First-principles data

According to HSE06+D3, Li2TeI6 [R-3, #148] has a computed band gap of 2.7 eV. At the DFT (PBEsol) level, the (10-10) face of Hf6PtSe2 [P-62m, #189] (6.4 Å film) shows a density of states within about 0.2 eV of the Fermi level of 1.041 states/eV per atom. At the HSE12s level, the (111) face of Na2PdH6 [Fm-3m, #225] (8.3 Å film) shows a computed band gap of 4.3 eV. According to DFT (PBEsol), HfWSi2C4 [Cm] has a density of states within about 0.4 eV of the Fermi level of 0.356 states/eV per atom. At the hybrid DFT (HSE06) level, the (100) face of CeNi2As2 [P4/nmm, #129] (4.2 Å film) shows a density of states within about 0.2 eV of the Fermi level of 0.443 states/eV per atom. According to DFT (PBEsol), the (110) face of Ti3In [Fm-3m, #225] (6.9 Å film) has a mean distance to the nearest neighbour of 2.760 Å. At the DFT (r2SCAN) level, the (010) face of AgCu2AuSn2 [Cmcm, #63] (12.6 Å film) (remark: doubtful) shows a work function of 4.4 eV. At the DFT (PBEsol) level, C substituting for B (3-fold site) in YNiB4 [I4/mmm] (1 in 16) shows a substitution energy of 0.8 eV. According to hybrid DFT (HSE06), TiAg2Al [Fm-3m, #225] has a computed band gap of 0.0 eV. According to DFT (PBEsol), the (100) face of CaCo2SiP [I4mm, #107] (5.7 Å film) has a work function of 3.9 eV. According to hybrid DFT (HSE06), W2SO5 [P4mm, #99] has a computed band gap of 1.6 eV. At the hybrid DFT (HSE06) level, a neutral Ga-on-Ir antisite (site 2 of 3) in Y2Ir4GaGe3 [P-4m2] (30-atom cell) shows a density of states within about 0.4 eV of the Fermi level of 0.418 states/eV per atom. According to v2-sregTM, a neutral Ni-on-Cu antisite in RuNiCu [P3m1] (27-atom cell) has a density of states within about 0.4 eV of the Fermi level of 1.225 states/eV per atom. At the PBEsol+U level, the (010) face of ordered Zr0.5Ti0.5O2 [P2/c, #13] (5.1 Å film) shows an ionization energy of 7.9 eV. According to HISS, the (10-10) face of Mn2Ge [P63/mmc, #194] (10.7 Å film) has a net magnetic moment of 2.5 μB/atom. At the optB88-vdW level, Ba2Au3Sn4Bi [P-4m2] shows a density of states within about 0.4 eV of the Fermi level of 0.389 states/eV per atom. At the hybrid DFT (HSE06) level, Ti4P5 [I4/m, #87] shows a computed band gap of 0.0 eV. According to MACE-MPA-0 (machine-learned potential), Pd substituting for Co (site 1 of 2) in Fe13Co2Ni [P4/mmm] (1 in 4) has a substitution energy of 0.5 eV. At the r2SCAN+D3(BJ) level, the (110) face of Sr2Zr3O8 [C2/m, #12] (5.6 Å film) shows an electron affinity of 1.7 eV. According to SevenNet-0 (machine-learned potential), Ca2Au4SO7 [C2, #5] (far pair) has an interaction energy of the pair (negative for attraction) of 0.211 eV. At the HSE06+D3 level, a 2D sheet of InS [R-3m, #166] (4 layers) shows an ionization energy of 6.4 eV. At the DFT (PBEsol) level, the (11-20) face of BaOsF6 [R-3, #148] (7.5 Å film) shows an ionization energy of 5.2 eV. At the DFT (PBEsol) level, the (100) face of PrRu2P2 [I4/mmm, #139] (6.0 Å film) shows a work function of 4.0 eV. According to DFT (r2SCAN), the (110) surface of Pt3Ni [Pmmm] (4.4 Å film) has a density of states within about 0.2 eV of the Fermi level of 1.126 states/eV per atom and a largest spin moment on one atom of 1.179 μB.